Calculated properties

Compound  Space group  Functional  Result
C15H7F3N2OS  P-1  r²SCAN+rVV10  C–H nearest-neighbor distance 1.08 Å; C–N nearest-neighbor distance 1.16 Å; C–F nearest-neighbor distance 1.34 Å; C–O nearest-neighbor distance 1.35 Å; closest C–C contact distance 1.38 Å; C–S nearest-neighbor distance 1.78 Å
K2Ca3Br8  C2/m  r²SCAN+rVV10 shifted to the HSE06 gap  long-wavelength limit of the optical refractive index n∞ 1.67; optical permittivity ε_opt 2.80; refractive index at a wavelength of 589 nm 1.70; optical anisotropy Δn in the long-wavelength limit 0.007; birefringence Δn at 589 nm 0.008; Abbe number 36